HSE06 gives Al on the Sn site paired with Sb on the Sn site in rutile tin dioxide (charge +1, spin 1/2, about C1 symmetry, nucleus: Sn with 6 O at 2.03 to 2.22 Å, 2.22 Å from the atom with the most spin, the higher in isotropic coupling's size of 2 such) (remark: the isotropic part lacks core polarization) a principal ¹¹⁹Sn hyperfine coupling constant of smallest magnitude of 99.7 MHz, a principal ¹¹⁹Sn hyperfine coupling constant of intermediate magnitude of 104 MHz and a largest-magnitude ¹¹⁹Sn A-tensor principal component of 121 MHz.